DFT results

Calculations on BiNi$_2$Te$_2$ in P6$_3$/mmc with r²SCAN+rVV10 yield an energy of exfoliation of 29.5 meV/Å², a layer exfoliation energy (ΔE$_{exf}$) of 80 meV/atom, a N(E$_F$) of the monolayer of 0.50 per eV per atom, a work function W of the 2D sheet of 4.91 eV and a monolayer thickness excluding van der Waals radii of 5.17 Å.
With HSE06, we obtain for the (10-1) surface of C4H6O7Sr in P21 (ending in H (out of CH) over 2 O, H, H, O, C, C (out of CH) and H, from the bulk band edges) an electron affinity χ of 1.62 eV.